Simulation summary

α-quartz SiO2 [P3221], Hf on Si's site next to N on O's site, in its lowest form at each charge; r2SCAN meta-GGA (remark: the supercell may bias an open shell's anisotropy; not checked against measurements); slope of the formation energy with tensile biaxial strain in the (001) plane (charge +1, Fermi level at the valence band top): -60 meV/%; slope of the formation energy with tensile strain under uniaxial stress along [100] (charge +1, Fermi level at the valence band top, minimum over orientations): -105 meV/%; slope of the formation energy with tensile strain under uniaxial stress along [100] (charge +1, Fermi level at the valence band top, maximum over orientations): 70 meV/%
m-hafnium oxide, Nb_Hf–Lu_Hf complex, in its lowest form at each charge; HSE06 hybrid DFT (remark: the supercell may bias an open shell's anisotropy; not checked against measurements); slope of the formation energy with tensile biaxial strain in the (001) plane (charge -1, Fermi level at the valence band top): -93 meV/%; slope of the formation energy with tensile strain under uniaxial stress along [100] (charge -1, Fermi level at the valence band top): -61 meV/%